First-principles data

bare Ta(110), surface Ta atom (bonded to 10 Ta, and to W and 2 Cl of the adsorbate; level with the adsorbate-free surface's top heavy atom; one of 4 alike) beside the adsorbed product of the step WCl5 → WCl4* + Cl*, coverage 0.81 per nm² by PBEsol ΔSCF on r2SCAN+rVV10 geometries (remark: its lab check passed, but had no case like this; the product may have lower forms) → Ta 4f7/2 binding energy (referenced to the Fermi level, calibrated to one measured line) 22.07 eV, tantalum 4f7/2 core-electron binding energy shift (ΔCEBE) from the same level in the substrate 0.51 eV
bare cubic TaN(100), distorted, surface Ta atom (bonded to 5 N, and to Cl of the adsorbate; 0.6 Å below the adsorbate-free surface's top heavy atom; one of 2 alike) beside intact adsorbed SiH2Cl2, coverage 0.65 per nm² by r2SCAN ΔSCF on r2SCAN+rVV10 geometries (remark: its lab check passed, but had no case like this; the thin slab distorts; the surface is metastable, as it has a lower form; the slab is probably too thin, so it may be 0.4 eV off; its calibration, in a metal, may not carry over; at best metastable, as a reacted form is lower) → Ta 4f7/2 binding energy (referenced to the Fermi level, calibrated to one measured line) 23.91 eV